First-principles data

r²SCAN on HSE06 geometries predicts that a nearest-neighbor Nb<sub>Hf</sub>–F<sub>O</sub> pair in monoclinic HfO<sub>2</sub> (charge +1, spin 1/2, on the O site with 3 Hf at a mean 2.08 Å, about C1 symmetry, nucleus: Hf with 7 O at 2.03 to 2.28 Å, 3.35 Å from the atom with the most spin) has an atomic spin population (Voronoi partitioning) of 0.002 electrons.